Calculated properties

monoclinic Mg3Ba2Si4 (space group C2/m, #12), Al dopant on a Mg site (Al_Mg) (site 2 of 3), 8.33% Al
functional: WC
D(E) averaged from about 0.4 eV below to about 0.4 eV above EF: 0.307 states/eV per atom

orthorhombic Ga3PdSc4 (space group Pmm2, #25), neutral vacancy on the Ga sublattice (V_Ga) (site 3 of 3), 32-atom cell
functional: r2SCAN+SOC
D(E) averaged from about 0.4 eV below to about 0.4 eV above EF: 0.739 states/eV per atom

hexagonal Co3Ru3W2 (space group P-6m2, #187), vanadium dopant on a W site (site 2 of 2), 1 in 6
functional: TM
D(E) averaged from about 0.4 eV below to about 0.4 eV above EF: 0.982 states/eV per atom

rhombohedral ZnRh3Sr2 (space group R-3m, #166), neutral vacancy on the Zn sublattice (V_Zn), 24-atom cell
functional: DFT (PBEsol)
D(E) averaged from about 0.4 eV below to about 0.4 eV above EF: 0.990 states/eV per atom

monoclinic Ga3La (space group C2/m, #12), Al dopant on a Ga site (Al_Ga) (site 3 of 3), 1 in 24
functional: DFT (PBEsol)
D(E) averaged from about 0.4 eV below to about 0.4 eV above EF: 0.286 states/eV per atom

La4Ag3Zn (space group P4/mmm), In substituting for Zn, 1 in 4
functional: DFT (PBEsol)
D(E) averaged from about 0.4 eV below to about 0.4 eV above EF: 1.012 states/eV per atom

Cu3Au-type SnPt3, Be dopant on a Sn site (Be_Sn), 1 in 8
functional: hybrid DFT (HSE06)
D(E) averaged from about 0.4 eV below to about 0.4 eV above EF: 0.321 states/eV per atom

Co3Ni5Cu2 (space group P3m1), Pt substituting for Ni (site 2 of 5), 20% Pt
functional: optB86b-vdW
D(E) averaged from about 0.4 eV below to about 0.4 eV above EF: 1.088 states/eV per atom
spin polarisation near the Fermi level: -64.42 %
total magnetic moment per cell: 7.927 μB
maximum site-projected spin moment: 1.773 μB

triclinic Zn7Pt4Ca3 (space group P-1, #2), Ta dopant on a Ca site (Ta_Ca) (18-fold site), 1 in 6
functional: DFT (r2SCAN)
D(E) averaged from about 0.4 eV below to about 0.4 eV above EF: 0.377 states/eV per atom

Fe2NiZnN (space group P4/mmm)
functional: DFT (r2SCAN)
D(E) averaged from about 0.4 eV below to about 0.4 eV above EF: 0.523 states/eV per atom
spin polarisation near the Fermi level: -57.14 %
maximum site-projected spin moment: 2.472 μB

WAlO4 (space group Cmmm)
functional: DFT (r2SCAN)
D(E) averaged from about 0.4 eV below to about 0.4 eV above EF: 0.163 states/eV per atom

trigonal ZrHfCN (space group P3m1, #156), neutral Hf-on-Zr antisite (Hf_Zr) (site 2 of 3), 36-atom cell
functional: r2SCAN+SOC
D(E) averaged from about 0.4 eV below to about 0.4 eV above EF: 0.216 states/eV per atom

cubic CuAu3 (space group Pm-3m, #221)
functional: r2SCAN+D3(BJ)-ATM
D(E) averaged from about 0.4 eV below to about 0.4 eV above EF: 0.279 states/eV per atom

rhombohedral BiLa2S (space group R-3m, #166), Sr dopant on a La site (Sr_La), 1 in 14
functional: DFT (r2SCAN)
D(E) averaged from about 0.4 eV below to about 0.4 eV above EF: 0.431 states/eV per atom

Hf2Zr2S5Te3 (space group P1), neutral Te-on-S antisite (site 4 of 5), 24-atom cell
functional: HSE06+D3(BJ)
D(E) averaged from about 0.4 eV below to about 0.4 eV above EF: 0.094 states/eV per atom

monoclinic Ni6Pd2CoFe3 (space group Pm, #6)
functional: HSEsol
D(E) averaged from about 0.4 eV below to about 0.4 eV above EF: 0.232 states/eV per atom
spin polarisation near the Fermi level: -15.59 %
maximum site-projected spin moment: 3.553 μB

tetragonal CuNi6Ir (space group P4/mmm, #123), Fe dopant on a Ni site (Fe_Ni) (next to 4 Ir and 8 Ni), 1 in 24
functional: BEEF-vdW
D(E) averaged from about 0.4 eV below to about 0.4 eV above EF: 1.338 states/eV per atom
spin polarisation near the Fermi level: -27.42 %
maximum site-projected spin moment: 2.548 μB

TiHf2C2N (space group P3m1)
functional: r2SCAN-L
D(E) averaged from about 0.4 eV below to about 0.4 eV above EF: 0.218 states/eV per atom

rock-salt HfN (space group Fm-3m), Cd substituting for Hf, 6.25% Cd
functional: HISS
D(E) averaged from about 0.4 eV below to about 0.4 eV above EF: 0.231 states/eV per atom

B20 PtAl (space group P213), Ru substituting for Al, 1 in 16
functional: DFT (PBEsol)
D(E) averaged from about 0.4 eV below to about 0.4 eV above EF: 0.374 states/eV per atom

ScHf3Zn8 (space group P3m1), neutral Sc-on-Hf antisite (next to 3 Hf, 1 Sc and 12 Zn), 36-atom cell
functional: SOGGA
D(E) averaged from about 0.4 eV below to about 0.4 eV above EF: 0.868 states/eV per atom

rhombohedral Rh3Ca2As (space group R-3m, #166)
functional: HISS
D(E) averaged from about 0.4 eV below to about 0.4 eV above EF: 0.351 states/eV per atom

orthorhombic Ga2Ag3Au8 (space group Cmmm, #65)
functional: hybrid DFT (HSE06)
D(E) averaged from about 0.4 eV below to about 0.4 eV above EF: 0.265 states/eV per atom

rhombohedral Al3Pd4Ti (space group R-3m, #166), Zn dopant on an Al site (Zn_Al) (site 1 of 2), 1 in 12
functional: mBEEF
D(E) averaged from about 0.4 eV below to about 0.4 eV above EF: 0.465 states/eV per atom

tetragonal Pt14CrMo (space group P4/mmm, #123)
functional: DFT (r2SCAN)
D(E) averaged from about 0.4 eV below to about 0.4 eV above EF: 1.050 states/eV per atom
spin polarisation near the Fermi level: 14.45 %
maximum site-projected spin moment: 3.128 μB

tetragonal BiIn4Te3 (space group I4/mmm, #139), neutral vacancy on the Te sublattice (V_Te) (site 2 of 2), 32-atom cell
functional: AM05
D(E) averaged from about 0.4 eV below to about 0.4 eV above EF: 0.383 states/eV per atom

cubic Al4ScLa (space group F-43m, #216), Zr dopant on a La site (Zr_La), 25% Zr
functional: TM
D(E) averaged from about 0.4 eV below to about 0.4 eV above EF: 0.564 states/eV per atom

monoclinic TiHf5C2N4 (space group C2/m, #12), Zr dopant on a Hf site (Zr_Hf) (site 2 of 3), 20% Zr
functional: rSCAN
D(E) averaged from about 0.4 eV below to about 0.4 eV above EF: 0.276 states/eV per atom

trigonal Pt4TaSe7Te3 (space group P3m1, #156), P dopant on a Se site (P_Se) (site 5 of 7), 1 in 21
functional: rev-vdW-DF2
D(E) averaged from about 0.4 eV below to about 0.4 eV above EF: 0.395 states/eV per atom

cubic Tl2AgPdCl6 (space group Fm-3m, #225)
functional: r2SCAN+rVV10
D(E) averaged from about 0.4 eV below to about 0.4 eV above EF: 0.247 states/eV per atom

NbW3S7Se (space group P3m1), Sb substituting for S (site 6 of 7), 1 in 21
functional: r2SCAN+D3(BJ)
D(E) averaged from about 0.4 eV below to about 0.4 eV above EF: 0.340 states/eV per atom

rhombohedral Pd2Se3 (space group R-3c, #167), S dopant on a Se site (S_Se), 1 in 24
functional: hybrid DFT (HSE06)
D(E) averaged from about 0.4 eV below to about 0.4 eV above EF: 0.424 states/eV per atom